DFT-r2SCAN run on B20 GeRu [P213] finished: lattice parameter a = 4.854 Å [experiment: a = 4.846 Å (FeSi type, x-ray diffraction)]